Calculated properties

ωB97X-D3(BJ) gives the gas-phase protolysis Ti(CH3)2Cp2 + HCOOH → Ti(HCOO)(CH3)Cp2 + CH4 a newly formed Ti–O bond distance in product 1 of 1.94 angstrom, a Mayer bond order between the newly bonded Ti and O atoms in the first product of 0.78, a first product's Hirshfeld charge on titanium of 0.38 e, a H-C bond length in the second product (bond formed by the reaction) of 1.10 angstrom and a Mayer bond order of the new H-C bond in the second product of 1.00.